First-principles data

DFT (r2SCAN) run on SiC in P6_3mc, C vacancy at the a-type threading edge dislocation, 4H crystal, dislocation running along [0001], b = 1/3⟨11-20⟩, plane of glide (1-100), energetically preferred core of those found, line coverage of one defect per 10.1 Å (remark: not checked against measurements) finished: +2/+1 charge-state transition energy in the bulk crystal, away from the dislocation, referenced to the bulk valence band edge = 1.20 eV, +1/0 charge-state transition energy in the bulk crystal, away from the dislocation, referenced to the bulk valence band edge = 1.40 eV, 0/-1 charge-state transition energy in the bulk crystal, away from the dislocation, referenced to the bulk valence band edge = 2.29 eV, -1/-2 charge-state transition energy in the bulk crystal, away from the dislocation, referenced to the bulk valence band edge = 2.35 eV
HSE06 on r2SCAN geometries run on GaAs in F-43m, P_Ga substitutional defect at a 90° Shockley partial with As core, Burgers vector 1/6⟨112⟩, line along ⟨110⟩, glide plane (111), core structure: glide set, with the double-period reconstruction, one defect per 16.0 Å of line (remark: not checked against measurements; includes the potential of a charged line, which depends on the cell) finished: core-site defect level (0/-1) above bulk Ev = 0.67 eV, core-site defect level (-1/-2) above bulk Ev = 0.71 eV
DFT (r2SCAN) run on Si in Fd-3m, Co interstitial at the interstitial-type Frank partial dislocation, Burgers vector 1/3⟨111⟩, line along ⟨110⟩, fault plane (111), core structure: 5/7 ring, with every atom fourfold, one defect per 15.4 Å of line (remark: not checked against measurements) finished: +1/0 charge-state transition energy in the bulk crystal, away from the dislocation, referenced to the bulk valence band edge = 0.55 eV